DFT results

* hydroxylated monoclinic HfO2(-111) surface (terminal OH 2.3 nm⁻², bridging OH 2.3 nm⁻²) after adding HCl at 0.8 nm⁻², recoil ejection of HfCl from the surface, kick along the outward normal to the group HfCl as a whole, which has 6 Hf-O bonds to the surface and whose Hf lies 2.41 Å below the highest atom, 1.31 nm² cell at 0 K, one trajectory after a recoil of 14.87 eV, the departing fragment being the kicked atoms with any ligands that hung on them, less any that have broken away: r2SCAN molecular dynamics (remark: may be off, as the trajectory didn't conserve energy well) retarding force on the leaving fragment at 176.8 fs 0.72 eV/Å, retarding force on the leaving fragment at 229.3 fs -0.03 eV/Å, retarding force on the leaving fragment at 289.3 fs 0.68 eV/Å, retarding force on the leaving fragment at 361.3 fs 0.65 eV/Å
* rearranged form of amorphous Al2O3 with F, recoil ejection of AlF from the surface, kick along the outward normal to the group AlF as a whole with ligands that it shared with its neighbours, which has 3 Al-O and 1 F-Al bonds to the surface and whose Al lies 2.74 Å below the highest atom, 1.11 nm² cell at 0 K, one trajectory after a recoil of 20.1 eV, the departing fragment being the kicked atoms with any ligands that hung on them, less any that have broken away: r2SCAN molecular dynamics (remark: a learned potential made the glass) retarding force on the leaving fragment at 57.46 fs 2.15 eV/Å, retarding force on the leaving fragment at 72.03 fs 4.56 eV/Å, retarding force on the leaving fragment at 97.56 fs 0.86 eV/Å, retarding force on the leaving fragment at 132.38 fs 2.52 eV/Å
* fluorinated anatase TiO2(101), with 5.2 terminal F and 5.2 bridging F per nm², recoil ejection of TiF from the surface, kick along the outward normal to the group TiF as a whole with ligands that it shared with its neighbours, which has 5 Ti-O and 1 F-Ti bonds to the surface and whose Ti lies 2.80 Å below the highest atom, 1.16 nm² cell at 0 K, one trajectory after a recoil of 24.8 eV, the departing fragment being the kicked atoms with any ligands that hung on them, less any that have broken away: r2SCAN molecular dynamics retarding force on the leaving fragment at 6.46 fs 6.01 eV/Å, retarding force on the leaving fragment at 13.24 fs 6.71 eV/Å, retarding force on the leaving fragment at 20.48 fs 6.80 eV/Å, retarding force on the leaving fragment at 27.1 fs 6.34 eV/Å, retarding force on the leaving fragment at 35.97 fs 5.76 eV/Å, retarding force on the leaving fragment at 46.32 fs 5.50 eV/Å
* amorphous InGaZnO4 with surface OH, after rearrangement, recoil ejection of In from the surface, kick along the outward normal to the In atom, which has 6 In-O bonds to the surface and lies 2.19 Å below the highest atom, 1.16 nm² cell at 0 K, one trajectory after a recoil of 10.3 eV, the departing fragment being the kicked atoms with any ligands that hung on them, less any that have broken away: r2SCAN molecular dynamics (remark: may be off, as the trajectory didn't conserve energy well; a learned potential made the glass) retarding force on the leaving fragment at 13.3 fs 3.90 eV/Å, retarding force on the leaving fragment at 26.8 fs 3.82 eV/Å, retarding force on the leaving fragment at 41.8 fs 3.58 eV/Å, retarding force on the leaving fragment at 59.8 fs 3.61 eV/Å, retarding force on the leaving fragment at 83.8 fs 2.01 eV/Å, retarding force on the leaving fragment at 116.8 fs 2.72 eV/Å
* hydrogen-terminated silicon (110) surface (one H per topmost atom) after uptake of 4.8 HCl per square nanometer, recoil ejection of Cl from the surface, kick along the outward normal to the Cl atom, which has 1 Cl-Si bond to the surface and is outermost, 1.25 nm² cell at 0 K, one trajectory after a recoil of 4.766 eV, the departing fragment being the kicked atoms with any ligands that hung on them, less any that have broken away: r2SCAN molecular dynamics retarding force on the leaving fragment at 10.27 fs 2.21 eV/Å, retarding force on the leaving fragment at 22.5 fs 2.60 eV/Å, retarding force on the leaving fragment at 37.9 fs 2.57 eV/Å, retarding force on the leaving fragment at 62.1 fs 2.79 eV/Å, retarding force on the leaving fragment at 106.1 fs 1.69 eV/Å, retarding force on the leaving fragment at 178.22 fs 0.91 eV/Å